DFT results

GGA-PBEsol run on Ti substituting for Cu at the (101)[010] symmetric tilt grain boundary in θ-CuAl2, one solute atom per 0.92 nm² (remark: not checked against measurements; a lower structure of the clean boundary exists; the solute relaxes over 1 Å off that site) finished: segregation energy from a substitutional site in bulk CuAl2 (negative if bound) (most stable site) = -0.06 eV